Simulation summary

Calculations on CdZnSbAs [P212121] with HSE06 yield a calculated min. direct gap of 0.77 eV.
With PBEsol, we obtain for WV2Bi2Cs2O12 [C2/c] a compression modulus of 38 GPa.